{"compound": "ε-Ag3Sn", "space_group": "Pmmn, orthorhombic", "method": "DFT (r2SCAN)", "lowest optical phonon frequency at Γ (imaginary shown as negative) [cm-1]": 62.76}